Relaxed structures from a DFT study of these cases:
- C on O's site with added H near the interface of amorphous Al2O3 on amorphous InGaZn4O7
- C on O's site near the interface of amorphous Al2O3 on amorphous InGaZn4O7

They can include metastable forms and reference structures, such as a clean host or a free molecule. Learned potentials proposed many of the starting structures, and made any amorphous part.

A periodic cell (Al52CGa11HIn11O154Zn44, charge +1), relaxed in r2SCAN:
274
Lattice="11 0 0 0 11 0 0 0 25.5228" pbc="T T T"
O 2.207 0.345 0.028
Al 3.642 1.379 0.051
Zn 3.597 4.418 0.053
Zn 0.555 1.324 0.161
O 5.539 3.903 0.173
O 8.574 7.769 0.19
Al 10.695 4.589 0.365
Zn 2.283 6.971 0.359
Zn 10.534 7.922 0.407
Zn 5.106 8.659 0.392
Ga 6.667 0.52 0.52
O 7.025 9.751 0.596
In 7.567 5.831 0.668
O 3.228 8.854 0.798
Zn 8.628 2.325 1.42
O 2.997 5.612 1.445
O 6.017 7.214 1.446
O 3.964 1.893 1.714
O 10.425 1.558 1.809
O 6.89 1.371 2.133
O 7.757 3.995 2.051
O 0.878 7.611 2.083
In 7.745 8.455 2.126
O 10.847 4.47 2.158
In 5.712 3.195 2.262
Zn 4.467 6.523 2.381
Zn 1.353 5.706 2.56
O 8.697 6.603 2.588
Zn 2.367 8.888 2.607
Zn 10.662 10.886 2.733
Ga 3.041 0.947 3.016
O 9.53 9.344 2.969
O 1.647 10.673 3.005
Zn 0.319 2.757 3.155
O 4.85 4.862 3.3
Zn 10.461 7.643 3.472
In 8.93 4.796 3.626
O 3.782 7.9 3.621
O 6.949 9.591 3.655
Zn 6.285 0.625 3.848
O 2.136 2.393 3.814
O 4.371 10.967 3.812
O 5.484 2.508 4.358
O 1.931 5.441 4.43
Zn 5.271 8.931 4.405
In 3.417 3.817 4.628
Ga 8.637 10.004 4.616
O 10.162 3.333 4.698
O 10.265 0.153 4.763
Zn 5.729 5.704 4.805
O 0.908 8.369 4.821
O 9.934 6.305 5.034
Zn 2.584 7.271 5.046
Zn 1.042 10.324 5.003
O 7.659 0.443 5.348
O 7.551 4.973 5.265
O 6.332 7.35 5.513
Zn 4.218 0.43 5.696
In 0.355 4.793 5.713
Zn 9.384 1.571 5.878
Ga 8.102 6.822 5.864
O 8.869 8.642 5.863
O 4.617 4.64 6.071
O 2.357 0.122 6.176
In 6.411 3.199 6.167
O 5.08 9.716 6.182
In 10.743 7.918 6.534
O 1.778 3.528 6.614
O 3.201 7.685 6.82
Zn 1.477 1.603 6.937
Zn 6.611 10.809 6.885
O 5.316 1.43 6.986
Zn 5.226 8.072 7.145
O 8.144 2.417 7.176
O 0.533 6.113 7.404
Zn 2.711 9.538 7.437
O 10.659 1.434 7.537
O 8.667 6.775 7.694
O 0.747 9.268 7.67
Zn 4.631 5.087 7.951
O 6.199 3.999 8.193
Zn 2.265 6.786 8.226
Zn 4.176 1.092 8.517
Zn 9.663 2.796 8.529
Ga 1.926 3.764 8.47
O 5.556 6.751 8.475
O 6.751 9.75 8.476
Zn 10.995 10.795 8.517
O 2.494 2.031 8.779
Zn 6.92 2.293 8.79
Zn 7.25 5.574 8.78
Zn 10.223 5.661 8.862
In 8.226 8.438 8.949
O 3.789 10.219 8.912
O 3.038 5.083 9.044
O 8.764 4.435 9.327
O 0.358 3.914 9.416
O 9.459 10.007 9.605
O 5.617 1.297 9.878
O 2.422 7.604 9.926
O 8.57 1.973 10.113
Zn 5.676 10.208 10.114
O 1.106 10.924 10.147
O 10.46 6.984 10.26
O 7.481 7.051 10.333
Zn 5.448 7.267 10.33
Ga 8.515 0.23 10.711
In 2.82 9.544 10.685
In 2.055 1.652 10.87
Ga 8.318 3.682 11.014
Zn 3.339 5.053 11.094
Ga 1.087 7.154 11.072
Zn 10.793 9.801 11.128
O 6.505 3.756 11.195
Ga 5.261 2.364 11.332
O 3.561 3.13 11.288
O 4.765 8.826 11.262
Zn 0.266 4.353 11.354
O 7.116 10.408 11.452
Zn 8.945 6.897 11.569
O 4.792 6.109 11.799
O 3.239 0.238 11.874
O 9.448 4.853 11.935
O 1.094 8.734 12.002
O 9.754 0.102 12.108
O 1.617 5.66 12.082
O 0.643 2.613 12.159
Zn 5.96 4.96 12.707
O 9.222 8.326 12.827
H 7.796 1.611 12.94
Ga 10.261 1.617 12.929
O 5.361 1.662 13.04
O 8.472 2.316 12.981
Zn 4.777 7.795 12.991
Zn 7.701 9.515 13.067
Al 3.994 0.508 13.421
Zn 10.936 8.616 13.66
Zn 9.722 5.55 13.787
O 3.004 7.534 13.827
Al 2.033 6.056 13.998
Zn 4.404 3.069 14.117
O 7.861 5.991 14.101
Zn 1.602 2.678 14.173
O 2.817 4.405 14.207
O 0.232 6.691 14.245
O 6.318 8.296 14.176
O 4.233 9.981 14.342
O 3.113 1.572 14.448
C 6.928 4.785 14.351
O 0.133 1.352 14.452
Ga 8.132 3.307 14.69
O 9.972 3.835 14.669
O 1.227 9.655 14.745
O 7.27 10.611 14.659
Al 2.855 8.922 14.915
Al 7.532 7.404 15.183
Al 5.79 9.819 15.295
Al 0.411 0.035 15.538
O 7.968 1.953 15.932
O 1.836 6.017 15.921
O 9.088 7.892 15.905
Al 8.162 0.234 16.015
O 4.821 3.326 16.026
O 9.768 10.485 15.993
Al 3.009 4.544 16.106
Al 6.01 4.941 16.114
O 4.405 5.786 16.06
Al 0.236 6.789 16.096
O 1.476 3.352 16.202
Al 10.75 3.912 16.249
O 6.912 6.492 16.534
O 5.387 0.228 16.561
O 3.199 8.452 16.57
O 10.185 5.552 16.781
O 6.365 8.944 16.756
O 1.027 0.581 17.003
Al 9.79 9.039 17.015
Al 4.936 1.871 17.067
O 7.523 4.22 17.081
O 0.405 8.285 17.067
O 9.958 2.918 17.378
Al 1.665 2.072 17.485
Al 3.606 6.542 17.482
Al 8.039 2.59 17.663
Al 8.574 5.504 17.679
O 7.781 0.032 17.774
Al 1.988 8.72 17.849
O 3.359 1.652 17.887
O 3.123 4.747 17.91
Al 6.474 7.563 17.972
Al 6.109 10.321 18.009
O 6.21 2.41 18.232
O 5.062 6.631 18.547
O 2.458 7.239 18.634
O 9.521 9.441 18.723
O 7.824 6.696 18.788
O 2.287 10.116 18.844
O 1.174 2.963 18.932
Al 3.363 0.47 19.242
O 8.828 1.93 19.191
Al 10.259 3.112 19.18
O 9.204 4.61 19.197
O 6.014 8.918 19.154
O 5.118 0.223 19.334
Al 8.972 0.159 19.291
Al 2.547 4.199 19.476
Al 5.77 3.128 19.765
O 3.965 3.124 20.123
O 6.484 4.712 20.131
O 1.186 5.315 20.069
O 0.791 8.463 20.143
Al 10.06 8.502 20.111
Al 5.237 5.956 20.167
O 10.715 0.287 20.284
Al 8.243 5.651 20.27
Al 2.058 6.991 20.35
Al 1.233 10.197 20.422
O 9.506 6.959 20.582
Al 5.048 8.682 20.619
O 7.775 10.824 20.596
O 3.599 5.606 20.671
O 2.483 0.49 20.804
Al 6.124 0.377 20.879
O 10.607 3.058 20.989
O 3.324 8.364 21.008
O 5.925 2.096 21.192
O 5.876 7.21 21.248
Al 0.619 4.419 21.451
Al 10.78 1.449 21.704
O 9.555 9.211 21.678
O 5.294 10.039 21.686
Al 4.267 2.661 21.877
O 2.217 3.786 22.083
O 8.358 5.604 22.113
O 1.837 6.663 22.16
Al 9.07 7.338 22.26
Al 8.424 10.503 22.26
O 0.986 10.102 22.373
O 9.26 1.153 22.544
Al 3.306 5.365 22.54
Al 2.382 0.348 22.599
O 3.981 1.183 22.817
O 4.735 4.117 22.834
Al 2.983 8.101 22.777
O 6.862 0.338 23.035
O 1.092 1.631 22.984
O 10.803 4.858 22.982
O 7.654 7.987 23.036
Al 5.99 7.26 23.124
O 4.219 6.862 23.197
O 7.577 3.405 23.413
Al 8.984 4.598 23.374
O 10.459 7.543 23.36
Al 10.65 9.361 23.401
Al 5.09 10.6 23.414
O 3.276 9.875 23.517
Al 7.92 1.685 23.564
Al 0.834 6.381 23.687
Al 1.665 3.287 23.801
O 8.997 9.983 23.93
Al 6.064 4.244 24.009
O 2.297 5.125 24.119
O 5.768 8.899 24.117
O 6.537 5.913 24.243
O 1.943 7.9 24.25
Al 7.726 8.926 24.581
O 3.042 2.769 24.78
Al 2.148 9.602 25.038
O 5.067 0.434 25.113
O 0.405 3.175 25.119
O 0.323 9.598 25.12
O 9.088 4.748 25.152
O 8.037 1.498 25.29
O 0.361 6.154 25.456

A periodic cell (Al52CGa11HIn11O154Zn44, charge -1), relaxed in r2SCAN:
274
Lattice="11 0 0 0 11 0 0 0 25.5228" pbc="T T T"
Al 3.624 1.365 0.042
Zn 3.56 4.409 0.052
Zn 0.551 1.334 0.202
O 5.515 3.905 0.176
O 8.559 7.753 0.172
Al 10.683 4.583 0.354
Zn 2.234 6.991 0.403
Zn 5.083 8.643 0.38
Ga 6.649 0.506 0.518
Zn 10.512 7.912 0.454
O 7.008 9.737 0.578
In 7.558 5.813 0.672
O 3.207 8.858 0.799
Zn 8.614 2.31 1.442
O 2.976 5.606 1.446
O 5.997 7.198 1.426
O 3.938 1.881 1.703
O 10.415 1.554 1.825
O 6.866 1.368 2.126
O 7.746 3.986 2.069
O 10.841 4.47 2.14
O 0.859 7.606 2.096
In 7.736 8.445 2.114
In 5.686 3.197 2.276
Zn 4.45 6.521 2.388
Zn 1.333 5.703 2.588
O 8.681 6.594 2.563
Zn 2.35 8.905 2.642
Zn 10.714 10.885 2.792
O 9.524 9.36 2.929
Ga 3.024 0.95 3.042
O 1.654 10.682 2.989
Zn 0.312 2.773 3.163
O 4.848 4.877 3.321
Zn 10.456 7.678 3.542
O 3.768 7.9 3.623
O 6.922 9.579 3.627
In 8.918 4.818 3.655
Zn 6.276 0.618 3.848
O 2.138 2.429 3.797
O 4.377 10.976 3.8
O 5.472 2.513 4.363
O 1.925 5.45 4.445
Zn 5.253 8.93 4.437
Ga 8.613 10.011 4.577
O 10.166 3.345 4.692
In 3.4 3.835 4.663
O 10.245 0.155 4.771
Zn 5.7 5.744 4.847
O 0.878 8.341 4.858
O 9.938 6.27 5.043
Zn 2.57 7.288 5.073
O 7.636 0.425 5.339
O 7.534 5.023 5.28
Zn 0.929 10.275 5.283
O 6.312 7.382 5.562
Zn 4.258 0.492 5.684
In 0.349 4.803 5.749
O 8.895 8.604 5.725
Zn 9.404 1.575 5.888
Ga 8.078 6.86 5.933
O 2.404 0.217 6.143
O 4.61 4.651 6.091
In 6.427 3.221 6.162
O 5.056 9.753 6.181
In 10.681 7.897 6.626
O 1.793 3.574 6.652
O 3.242 7.715 6.82
Zn 6.62 10.799 6.907
O 5.355 1.448 7.005
Zn 1.516 1.64 6.993
O 8.17 2.45 7.112
Zn 5.338 8.168 7.255
O 0.552 6.13 7.445
O 0.712 9.505 7.382
Zn 2.765 9.571 7.386
O 10.69 1.49 7.544
O 8.754 6.932 7.74
Zn 4.672 5.086 7.987
O 6.249 4.025 8.162
Zn 2.33 6.771 8.205
O 6.736 9.57 8.396
Zn 4.173 1.131 8.528
Zn 9.675 2.849 8.513
Ga 1.912 3.808 8.527
O 5.614 6.735 8.501
Zn 0.022 10.849 8.589
O 2.509 2.081 8.825
Zn 6.934 2.321 8.779
Zn 7.296 5.604 8.871
O 3.819 10.244 8.86
Zn 10.255 5.68 8.97
O 3.075 5.102 9.07
O 8.785 4.448 9.324
In 8.307 8.516 9.252
O 0.38 3.975 9.505
O 9.55 10.114 9.662
O 2.353 7.726 9.82
O 5.648 1.253 9.85
O 8.542 1.978 9.982
Zn 5.741 10.22 10.062
O 1.157 10.95 10.176
O 10.461 7.027 10.337
Zn 5.512 7.304 10.334
O 7.53 7.039 10.477
In 2.851 9.617 10.654
Ga 8.643 0.373 10.856
In 2.022 1.708 10.938
Ga 8.322 3.588 11.051
O 6.477 3.731 11.051
Zn 3.318 5.027 11.134
Ga 1.123 7.247 11.072
O 4.793 8.874 11.224
Ga 5.31 2.297 11.327
O 3.644 3.117 11.342
O 7.306 10.233 11.269
Zn 10.816 9.919 11.366
Zn 0.196 4.491 11.537
O 4.774 6.159 11.748
O 3.364 0.327 11.808
Zn 9.044 6.899 11.82
O 9.328 4.873 11.968
O 1.262 8.808 12.026
O 9.948 0.446 12.129
O 1.669 5.749 12.066
O 0.731 2.758 12.208
Zn 5.89 4.906 12.554
O 9.473 8.695 12.584
O 8.414 2.4 12.715
O 5.703 1.349 12.937
Zn 4.757 7.829 12.934
Zn 7.767 9.541 13.011
Ga 10.206 2.011 13.156
Al 4.122 0.541 13.357
H 7.28 6.384 13.448
Zn 0.057 8.597 13.685
O 8.156 6.581 13.814
Zn 8.555 4.575 13.894
O 3.087 7.545 13.878
Ga 7.065 2.305 14.042
Al 2.038 6.117 14.04
Zn 1.714 2.717 14.092
O 6.298 8.346 14.116
Zn 4.511 3.374 14.156
C 6.451 4.165 14.223
O 2.766 4.475 14.242
O 3.372 1.783 14.256
O 0.362 6.792 14.294
O 4.222 10.033 14.323
O 0.336 1.317 14.391
O 10.176 3.684 14.394
O 7.274 10.59 14.625
O 1.292 9.677 14.807
Al 2.89 8.941 14.927
Al 7.531 7.584 15.237
Al 5.766 9.815 15.243
Al 0.454 0.058 15.528
O 7.831 1.855 15.775
Al 8.188 0.171 15.992
Al 10.696 3.816 16.046
Al 5.983 4.832 16.045
O 9.047 7.973 16.003
O 9.809 10.505 15.978
O 4.417 5.735 16.062
O 1.914 6.054 16.066
Al 0.257 6.735 16.071
O 1.46 3.324 16.207
O 4.585 3.285 16.2
Al 3 4.472 16.152
O 6.932 6.405 16.369
O 5.347 0.165 16.554
O 10.124 5.474 16.6
O 3.25 8.49 16.586
O 6.39 8.867 16.658
O 0.993 0.57 17.043
Al 9.858 9.073 17.031
Al 4.857 1.806 17.099
O 7.431 4.179 17.055
O 0.414 8.237 17.084
O 9.888 2.89 17.248
Al 3.525 6.493 17.428
Al 1.63 2.071 17.496
Al 8.001 2.554 17.496
Al 8.547 5.454 17.549
O 7.774 10.953 17.736
Al 1.999 8.7 17.82
O 3.301 1.579 17.936
Al 6.436 7.472 17.874
O 3.091 4.73 17.957
Al 6.102 10.259 17.965
O 6.193 2.313 18.205
O 5.029 6.585 18.493
O 2.464 7.247 18.645
O 7.792 6.638 18.676
O 9.569 9.476 18.729
O 1.115 2.961 18.932
O 2.231 10.069 18.863
O 8.808 1.911 19.083
Al 10.216 3.107 19.088
O 9.208 4.614 19.105
O 6.001 8.852 19.079
O 5.09 0.142 19.317
Al 8.966 0.159 19.262
Al 3.329 0.394 19.252
Al 2.523 4.192 19.504
Al 5.767 3.095 19.709
O 3.963 3.101 20.121
O 6.471 4.682 20.085
O 1.154 5.325 20.074
Al 5.213 5.924 20.112
Al 10.047 8.505 20.105
Al 8.221 5.63 20.179
O 0.768 8.431 20.206
O 10.703 0.286 20.299
Al 2.042 6.987 20.345
Al 1.204 10.171 20.443
O 9.417 6.981 20.517
Al 5.052 8.65 20.574
O 7.776 10.821 20.573
O 3.587 5.581 20.663
Al 6.114 0.343 20.832
O 2.473 0.445 20.815
O 10.533 3.062 20.946
O 3.333 8.347 21.003
O 5.935 2.063 21.147
O 5.87 7.172 21.207
Al 0.564 4.402 21.424
Al 10.752 1.468 21.682
O 9.536 9.203 21.671
O 5.323 9.997 21.663
Al 4.301 2.626 21.851
O 2.173 3.789 22.05
O 8.362 5.566 22.051
O 1.843 6.655 22.159
Al 9.047 7.308 22.22
Al 8.418 10.502 22.248
O 0.971 10.086 22.398
O 9.244 1.151 22.544
Al 3.285 5.34 22.518
Al 2.364 0.336 22.606
O 3.984 1.157 22.792
O 4.721 4.083 22.823
Al 2.989 8.076 22.77
O 1.077 1.636 22.947
O 6.855 0.322 23.035
O 10.782 4.837 22.974
O 7.643 7.955 23.017
Al 5.984 7.228 23.094
O 4.221 6.827 23.181
O 10.447 7.511 23.312
O 7.552 3.387 23.409
Al 8.955 4.59 23.354
Al 10.63 9.328 23.398
Al 5.087 10.576 23.393
O 3.279 9.851 23.503
Al 7.906 1.67 23.571
Al 0.83 6.369 23.678
Al 1.649 3.278 23.776
O 8.979 9.963 23.919
Al 6.04 4.227 24.009
O 2.279 5.101 24.102
O 5.759 8.872 24.102
O 6.544 5.887 24.218
O 1.95 7.875 24.248
Al 7.707 8.902 24.564
O 3.032 2.755 24.757
Al 2.129 9.581 25.022
O 5.052 0.421 25.099
O 0.4 3.167 25.112
O 9.073 4.734 25.137
O 0.305 9.549 25.116
O 8.023 1.49 25.296
O 0.342 6.152 25.443
O 2.179 0.34 25.482

A periodic cell (Al52CGa11HIn11O154Zn44, charge -1), relaxed in r2SCAN:
274
Lattice="11 0 0 0 11 0 0 0 25.5228" pbc="T T T"
Al 3.618 1.362 0.029
Zn 3.556 4.419 0.063
Zn 0.548 1.334 0.219
O 5.518 3.922 0.174
O 8.548 7.738 0.159
Al 10.67 4.586 0.361
Zn 2.203 7 0.428
Zn 5.072 8.628 0.382
Ga 6.638 0.494 0.527
Zn 10.494 7.91 0.485
O 7.001 9.727 0.574
In 7.545 5.795 0.676
O 3.197 8.858 0.8
Zn 8.606 2.293 1.448
O 5.984 7.183 1.416
O 2.962 5.608 1.452
O 3.939 1.872 1.691
O 10.408 1.548 1.827
O 6.858 1.357 2.13
O 7.748 3.971 2.073
O 10.834 4.469 2.147
O 0.856 7.601 2.107
In 7.729 8.43 2.107
In 5.685 3.192 2.279
Zn 4.439 6.518 2.394
O 8.662 6.577 2.548
Zn 1.327 5.696 2.612
Zn 2.35 8.907 2.659
Zn 10.729 10.871 2.79
O 9.525 9.353 2.897
O 1.663 10.693 2.925
Ga 3.026 0.952 3.042
Zn 0.311 2.763 3.166
O 4.846 4.873 3.318
Zn 10.456 7.689 3.57
O 3.767 7.899 3.629
O 6.914 9.574 3.607
In 8.928 4.813 3.656
O 2.14 2.43 3.794
O 4.366 10.979 3.818
Zn 6.26 0.616 3.86
O 5.47 2.516 4.361
Zn 5.265 8.914 4.446
O 1.936 5.446 4.459
Ga 8.606 10.006 4.548
O 10.172 3.328 4.699
In 3.405 3.827 4.677
O 10.244 0.142 4.756
Zn 5.702 5.74 4.84
O 0.882 8.341 4.87
O 9.969 6.242 5.026
Zn 2.571 7.292 5.089
O 7.64 0.416 5.321
O 7.541 5.031 5.278
Zn 0.888 10.261 5.354
O 6.299 7.379 5.564
O 8.914 8.57 5.646
Zn 4.245 0.459 5.712
In 0.362 4.785 5.765
Zn 9.407 1.575 5.862
Ga 8.065 6.862 5.928
O 4.622 4.651 6.095
O 2.392 0.197 6.17
In 6.423 3.222 6.163
O 5.095 9.752 6.18
In 10.666 7.862 6.64
O 1.824 3.572 6.665
O 3.237 7.73 6.834
Zn 6.643 10.808 6.913
O 5.356 1.445 7.009
Zn 1.539 1.643 7.022
O 8.159 2.424 7.09
Zn 5.332 8.189 7.279
O 0.674 9.495 7.382
Zn 2.722 9.562 7.444
O 10.696 1.489 7.523
O 0.565 6.11 7.465
O 8.782 6.969 7.714
Zn 4.694 5.098 7.989
O 6.26 4.021 8.169
Zn 2.349 6.755 8.215
O 6.761 9.595 8.414
Zn 4.19 1.118 8.547
Zn 9.672 2.84 8.474
Ga 1.952 3.814 8.548
O 5.622 6.747 8.505
Zn 0.011 10.859 8.593
O 2.535 2.081 8.838
Zn 6.932 2.299 8.76
Zn 7.308 5.599 8.889
O 3.843 10.23 8.867
Zn 10.289 5.668 9.022
O 3.114 5.107 9.095
O 8.813 4.437 9.26
In 8.33 8.52 9.259
O 0.424 3.965 9.525
O 9.56 10.117 9.675
O 2.336 7.738 9.813
O 5.65 1.28 9.876
O 8.543 1.964 9.949
Zn 5.777 10.243 10.092
O 1.199 10.93 10.134
Zn 5.544 7.308 10.35
O 7.553 7.023 10.441
O 10.445 7.016 10.394
In 2.878 9.606 10.673
Ga 8.671 0.395 10.893
In 2.028 1.69 10.944
Ga 8.356 3.557 11.01
O 6.527 3.795 11.089
Ga 1.126 7.243 11.08
Zn 3.414 5.033 11.177
O 4.825 8.884 11.238
Ga 5.355 2.368 11.341
Zn 10.839 9.905 11.345
O 7.331 10.26 11.302
O 3.661 3.117 11.38
Zn 0.275 4.466 11.535
O 4.856 6.173 11.798
O 3.309 0.3 11.871
O 9.41 4.758 11.911
Zn 8.998 6.876 11.89
O 10.077 0.512 12.041
O 1.282 8.803 12.034
O 1.726 5.755 12.066
O 0.8 2.751 12.26
Zn 6.139 5.085 12.644
O 9.492 8.757 12.603
O 8.398 2.292 12.7
O 5.685 1.35 12.917
Zn 4.815 7.836 12.961
Zn 7.768 9.534 13.034
Ga 10.216 2.025 13.156
Al 4.131 0.534 13.38
O 8.142 6.461 13.602
Zn 0.074 8.607 13.675
Zn 8.551 4.599 13.833
O 3.116 7.546 13.881
Ga 7.066 2.259 14.027
Al 2.062 6.118 13.995
Zn 1.741 2.666 14.103
Zn 4.512 3.378 14.099
O 6.352 8.353 14.157
O 3.408 1.762 14.337
C 6.45 4.085 14.258
O 2.762 4.467 14.251
O 0.393 6.794 14.269
O 4.248 10.018 14.347
O 0.306 1.31 14.433
O 10.134 3.646 14.381
O 7.248 10.662 14.609
O 1.3 9.671 14.838
Al 2.903 8.936 14.932
Al 7.632 7.35 14.995
Al 5.802 9.798 15.257
Al 0.423 0.033 15.547
O 7.837 1.887 15.81
Al 5.876 4.865 15.947
Al 8.176 0.19 15.978
Al 10.671 3.758 16.02
O 4.38 5.798 16.014
Al 0.259 6.726 16.033
O 9.019 7.869 15.989
O 9.766 10.449 15.957
Al 2.974 4.487 16.144
O 1.907 6.058 16.081
O 1.438 3.312 16.207
O 4.577 3.35 16.23
O 6.974 6.344 16.311
O 10.132 5.44 16.549
O 5.348 0.199 16.563
O 3.218 8.469 16.602
O 6.36 8.937 16.726
Al 9.802 9.016 17.003
O 0.913 0.568 17.077
Al 4.823 1.826 17.062
O 0.376 8.214 17.088
O 9.833 2.891 17.259
O 7.364 4.189 17.293
Al 3.486 6.546 17.385
Al 1.605 2.058 17.492
Al 8.613 5.566 17.5
Al 7.998 2.403 17.557
O 7.771 0.076 17.751
Al 6.435 7.523 17.838
Al 1.958 8.704 17.831
O 3.277 1.573 17.92
O 3.096 4.757 17.948
Al 6.088 10.299 17.991
H 6.901 4.356 18.148
O 6.154 2.306 18.218
O 5.027 6.618 18.439
O 7.783 6.662 18.643
O 2.443 7.252 18.651
O 9.519 9.477 18.702
O 1.097 2.979 18.912
O 2.221 10.08 18.866
Al 10.212 3.144 19.09
O 9.239 4.679 19.074
O 6.021 8.875 19.114
O 8.812 1.94 19.156
Al 8.974 0.172 19.287
Al 3.318 0.407 19.261
O 5.076 0.16 19.352
Al 2.501 4.205 19.475
Al 5.672 3.034 19.734
O 6.43 4.647 19.925
Al 5.189 5.926 20.05
O 3.894 3.07 20.123
O 1.145 5.322 20.082
Al 10.035 8.543 20.093
Al 8.251 5.673 20.156
O 0.754 8.445 20.198
O 10.688 0.279 20.3
Al 2.034 6.99 20.346
O 9.405 7.019 20.497
Al 1.202 10.176 20.451
O 3.583 5.569 20.645
Al 5.052 8.64 20.58
O 7.763 10.835 20.581
O 2.458 0.45 20.828
Al 6.1 0.341 20.886
O 10.537 3.071 20.944
O 3.328 8.338 21.002
O 5.874 2.063 21.184
O 5.866 7.133 21.181
Al 0.578 4.396 21.439
Al 10.738 1.475 21.685
O 9.527 9.215 21.668
O 5.309 9.976 21.684
Al 4.211 2.632 21.879
O 8.364 5.563 22.011
O 2.19 3.771 22.064
O 1.84 6.648 22.155
Al 9.044 7.324 22.206
Al 8.409 10.505 22.253
O 0.955 10.087 22.406
O 9.232 1.155 22.545
Al 3.286 5.344 22.517
Al 2.338 0.332 22.629
O 3.95 1.151 22.821
O 4.711 4.089 22.816
Al 2.984 8.072 22.773
O 1.056 1.645 22.949
O 6.837 0.328 23.016
O 10.777 4.835 22.975
O 7.632 7.957 22.996
Al 5.982 7.216 23.079
O 4.221 6.826 23.171
Al 8.942 4.6 23.344
O 10.441 7.51 23.296
O 7.544 3.391 23.393
Al 10.619 9.325 23.411
Al 5.067 10.556 23.408
O 3.269 9.834 23.503
Al 7.89 1.675 23.57
Al 0.825 6.371 23.685
Al 1.64 3.283 23.796
O 8.964 9.959 23.919
Al 6.032 4.225 24.002
O 2.271 5.105 24.101
O 5.755 8.857 24.103
O 6.557 5.88 24.191
O 1.942 7.865 24.249
Al 7.695 8.89 24.561
O 3.034 2.767 24.762
Al 2.119 9.572 25.025
O 5.044 0.407 25.1
O 0.398 3.171 25.127
O 9.064 4.73 25.128
O 0.295 9.535 25.123
O 7.998 1.49 25.292
O 2.168 0.344 25.431
O 0.325 6.155 25.444
